DFT results

## reaction Ru(Me-amd)2(CO)2* → Ru(Me-amd)2(CO)* + CO* on Ru(0001) precovered with 4.4 C2H5 per nm², 1.59 nm² cell, Me-amd: N,N'-dimethylacetamidinate
r2SCAN+rVV10//rev-vdW-DF2 results
remark: the same calculation in rev-vdW-DF2 missed its lab check on clean surfaces' barriers; the barrier may be too high, as the path starts above the reactants' lowest state; the layer rearranges into a higher form than its reference, and a lower one may exist; the search may have missed a lower arrangement of the layer; the clean surface was searched harder than the layer; it binds differently on the clean surface
difference in gas-referenced transition-state energy between the covered and clean surfaces (covered − clean): 3.24 eV

## reaction of adsorbed Mo(CO)6 with adsorbed O to give adsorbed Mo(CO)5 and adsorbed CO2 on Mo(321) pre-covered with 10.8 O atoms per nm², 1.67 nm² cell
optB88-vdW//rev-vdW-DF2 results
remark: the same calculation in rev-vdW-DF2 missed its lab check on clean surfaces' barriers; the barrier may be too high, as the path starts above the reactants' lowest state; it binds differently on the clean surface; the clean surface's cell may differ in width
difference in gas-referenced transition-state energy between the covered and clean surfaces (covered − clean): 6.65 eV

## elementary step Rh(CH2CHCH2)(CO)2* → Rh(CH2CHCH2)(CO)* + CO* on Rh(211) at an H precoverage of 11.2 nm⁻², 1.07 nm² cell
r2SCAN+rVV10//rev-vdW-DF2 results
remark: the same calculation in rev-vdW-DF2 missed its lab check on clean surfaces' barriers; the slab's lower magnetic state isn't used; it binds differently on the clean surface
difference in gas-referenced transition-state energy between the covered and clean surfaces (covered − clean): 1.02 eV